Simulation summary

Compound	Method	Si-O bond length to the leaving ligand in the reactant [angstrom]	Cumulative Wiberg-Mayer bond order of the leaving ligand to the remaining fragment	Relaxed bond stiffness (inverse compliance) of the bond being cleaved [N/m]	Total Bader charge of the departing ligand in the reactant complex [e]	Electronic dissociation energy to unrelaxed fragments [kJ/mol]
the gas-phase reaction Si(OH)(OMe)3 → Si(OH)(OMe)2 + OMe	PBE0-D3(BJ)	1.625	0.77	497	-0.82	514